DFT results

Compound & Space group & System & Method & Remark & Result \\
\hline
LiCrSe$_{2}$ & - & (11$\bar{2}$0)-oriented slab, thickness ≈ 7 Å, indexed as {110} in the underlying cubic cell, K substituted for the outermost Li & HSEsol & doubtful: this k-mesh is coarse for a metal & WF 3.24 eV \\
orthorhombic Cu$_{2}$GeSSe$_{2}$(100) surface & Imm2 & 11.7 Å thin film & DFT-HSE06 & doubtful: it includes the strain energy of another functional's geometry & γ$_{surf}$ 0.36 J m⁻² \\